First-principles data

Ho5Tl4 (P63/mcm)
functional: PBE
mass density: 10.91 g/cc
formation energy with respect to competing phases: -5 meV per atom
total density of states (TDOS) at EF: 0.76 per eV per atom

K2HgSe2 (Ibam), no spin
functional: r²SCAN+rVV10
mass density: 4.55 g/cc
E_coh: 2.58 eV/atom

Ca2La2S5 (C2/m)
functional: PBE
mass density: 3.39 g/cc
formation energy with respect to competing phases: 89 meV per atom
E_coh: 5.17 eV/atom

Li2NiAlO4 (Imma)
functional: r²SCAN+U
mass density: 4.20 g/cc
total density of states (TDOS) at EF: 0.259 per eV per atom

PbMo6Se6S2 (R-3)
functional: r2SCAN
mass density: 6.95 g/cc
formation energy with respect to competing phases: -16 meV per atom
E_coh: 4.52 eV/atom
total density of states (TDOS) at EF: 0.54 per eV per atom

SO2Cl2 (Fdd2)
functional: rev-vdW-DF2
mass density: 2.08 g/cc
formation energy with respect to competing phases: -53 meV per atom

LaPd2Al2 (I4/mmm)
functional: r2SCAN
mass density: 6.79 g/cc
formation energy with respect to competing phases: 21 meV per atom
E_coh: 4.73 eV/atom
total density of states (TDOS) at EF: 0.70 per eV per atom

PdS2Br6 (C2)
functional: r²SCAN+rVV10
mass density: 3.81 g/cc
formation energy with respect to competing phases: 69 meV per atom
E_coh: 2.28 eV/atom